With DFT-r2SCAN, we obtain for Mg on Ga's site with added H near the interface of Si3N4 on the polar faces of GaN (0.9 Å into the GaN from interface 1, the Ga face, (0001), of GaN against Si3N4) (remark: one site in one model; shallow levels aren't counted; its depth differs with its charge) a lowest-energy charge state over the entire GaN bandgap of 0.00 e.